PBEsol predicts that Al replacing Ni at the Σ11 (113)[1-10] STGB in fluorite-structure NiSi2 (one solute atom per 0.72 nm²) (remark: not checked against measurements) has a solute segregation energy to the energetically preferred site from a substitutional site in bulk NiSi2 (negative if bound) of -0.58 eV.